Calculated properties

We ran RPBE//rev-vdW-DF2 on Ta(NH)Cl4 adsorbed on (10-11)-oriented ε-TaN terminated by nitrogen atoms (remark: the same calculation in rev-vdW-DF2 missed its lab check; a bond is so stretched that an adsorbate may be little more than its pieces; some starts fell apart, so it may be short-lived) and found that its E_f (vs. Ta(s), HCl(g), NH3(g), H2(g)) is -6.24 eV.